Simulation summary

At the r2SCAN+rVV10 level, an isolated slab with 6 metal-atom layers built from bulk ferroelectric Pca21 Hf0.5Zr0.5O2 in the (001) orientation (polar axis c, Hf and Zr in alternate planes, at -1.5% biaxial strain, bare, faces named by its polarization as cut) (remark: not checked against measurements) shows a normal stress along the film's 4.96 Å in-plane cell edge for bulk material under identical strain (compression negative) of -7.48 GPa, an in-plane stress σ orthogonal to the 4.96 Å cell vector (bulk reference at the same strain, + tensile, − compressive) of -7.88 GPa and an in-plane shear stress along the 4.96 Å cell axis (absolute value, bulk reference at the same strain) of 0.11 GPa.